crystal  space group  method  formation enthalpy [eV atom⁻¹]  expt.
cubic Cs2TeI6 (cesium hexaiodotellurate(IV))  Fm-3m  r2SCAN  -0.95  -
perovskite KMgF3  Pm-3m  BEEF-vdW  -3.43  -
orthorhombic CsLu7Se11  Cmce  PBE0  -2.04  -
tetragonal CeRhIn5  P4/mmm  MS2  -0.48  -
trigonal Ba3Bi2TeO9  P-3c1  HSEsol  -2.00  -
orthorhombic Sr2SnSe5  P21212  rev-vdW-DF2  -1.23  -
Na5Al3F14  P4/mnc  vdW-DF-cx  -3.32  formation enthalpy = -7581.4 kJ/mol (chiolite, single crystal, 298.15 K, solid-electrolyte emf)
LaNiO2  P4/mmm  RPBE  -2.00  -